PBEsol+DMFT gives Co2 Ir1 Rh1 [I-4m2] a largest long-lived d-shell local moment in the paramagnetic state of 0.529 Bohr magnetons and an instantaneous d-shell moment (maximum over sites) of 1.579 Bohr magnetons.
r²SCAN gives Sb substituting for Ca (site 2 of 3) in SrCa3Hf4O12 [Pm] (1 in 6) a M_tot per cell of 1 Bohr magnetons and a maximum spin magnetic moment on a single atom of 0.182 Bohr magnetons.
HSE12s gives the (001) surface plane of O3 Sr2 Zn1 [C2/c] (11.8 Å thick film) an E_vac − E_VBM of 5.59 eV.
MACE-MPA-0 (machine-learned potential) predicts that Hf1 Mn3 Ta2 [P4/mmm] (remark: without LO-TO splitting) has a top zone-centre optical mode of 253 1/cm.
PBEsol gives the (010) surface plane of Ba1 Co2 Ga5 [Immm] (17.2 Å thick film) an electronic density of states near the Fermi level (within about 0.2 eV) of 0.605 states/eV per atom.
PET-OMat-S (machine-learned potential) predicts that the (100) surface plane of Al1 Nb1 Ni1 Ru1 [I-4m2] (6.0 Å thick film) has a surface energy per unit area of 2.15 J m-2.
r²SCAN predicts that the (110) surface of Mg4RhNi [P4/mmm] (8.8 Å film) has a ⟨dNN⟩ of 2.581 Å, a separation of the film's two opposite outermost atomic planes of 6.762 Å and a minimum distance between any two atoms of 2.467 Å.
HSE06 gives the (100) surface of Cu2GeSSe2 [Cmc21] (11.5 Å film) an E_vac − E_VBM of 5.48 eV.
HSE06 predicts that a nickel-for-manganese substitution in Co1 Mn3 [P63/mmc] (1 out of 18) has a ΔE_sub of -1.91 eV.
PBEsol gives C5 Mo2 Ta4 [C2] an electronic density of states near the Fermi level (within about 0.4 eV) of 0.384 states/eV per atom and an excess enthalpy over a mechanical mixture of C2/m Mo6C5 and C2/m Ta6C5 of -11.35 meV/atom.
r²SCAN gives a neutral copper vacancy (next to 6 Al and 4 Cu) in Al4 Co1 Cu5 [C2/m] (30-atom supercell, elemental reference states) a ΔEf of 1.38 eV.
r²SCAN predicts that a neutral arsenic vacancy (site 1 of 3) in As2 Ga3 P1 [C222] (24-atom supercell, elemental reference states) has a ΔEf of 3.58 eV.